DFT results

When Al2HfTi2Zn2 (C2/m, #12) is calculated with rMS-RPBEl (remark: doubtful: the average over energy may be far from the value at the Fermi level itself, and can even change the other way), the DOS within ~0.4 eV of EF is 0.718 states/eV per atom.
We ran rev-vdW-DF2 on Hf3Se3Te5Zr (P3m1, #156) (at 1 GPa) and found that its DOS within ~0.4 eV of EF is 0.281 states/eV per atom.
We ran rVV10 on NbS4V (C2/m, #12) and found that its DOS within ~0.4 eV of EF is 0.479 states/eV per atom, its spin polarization around the Fermi energy is -29.03 % and its largest atomic spin magnetic moment is 0.979 Bohr magnetons.
When AsGeRu2Sr (Fmm2, #42) (I4mm order) is calculated with rSCAN, the DOS within ~0.4 eV of EF is 0.460 states/eV per atom.
When Au2ZnO4 (Fd-3m) is calculated with r2SCAN meta-GGA (remark: doubtful: a missing or small moment may come from starting with too little spin, or none), the DOS within ~0.4 eV of EF is 1.067 states/eV per atom.
We ran DFT (PBEsol) on Co3FeMnNi3 (Cccm, #66) and found that its DOS within ~0.4 eV of EF is 1.249 states/eV per atom, its spin polarization around the Fermi energy is -4.06 %, its Hill-averaged shear modulus GH is 106.3 GPa, its VRH-averaged elastic modulus E is 268.6 GPa, its highest Γ-point phonon frequency of the simulation cell is 319.2 cm⁻¹ and its largest atomic spin magnetic moment is 2.640 Bohr magnetons.
When Ag3Pt12Sn (P4/mmm, #123) (on the lattice of Ni12Ag3Sn) is calculated with optB88-vdW, the DOS within ~0.4 eV of EF is 0.550 states/eV per atom.
We ran r2SCAN meta-GGA on paramontroseite vanadium dioxide (-0.8% biaxial strain in the (010) plane) and found that its DOS within ~0.4 eV of EF is 0.411 states/eV per atom, its spin polarization around the Fermi energy is 99.92 %, its largest atomic spin magnetic moment is 0.842 Bohr magnetons, its ΔE vs. the undeformed cell is 0.753 meV/atom and its average of the two in-plane principal stresses (tension taken as positive) is -1.420 GPa.